Simulation summary

formula & symmetry & functional & remark & E_form [eV/atom] \\
\hline
CoPdPt₂Cu₁₀ & Pm & OFR2 & doubtful: it includes the strain energy of another functional's geometry & 0.00 \\